Calculations on the N_i defect in hexagonal MoTe2 with r²SCAN+rVV10 yield a closest nitrogen–molybdenum distance, charge state -1 of 2.03 Å.